DFT results

formula	space group	system	functional	remark	formation energy [eV]
WMoSe2Te2	P-6m2	neutral Mo-on-W antisite, under -0.75% of biaxial strain in the (0001) plane (on the ordered crystal's own axes), 24-atom cell, from the pure elements	vdW-DF	doubtful: it includes the strain energy of another functional's geometry	-0.7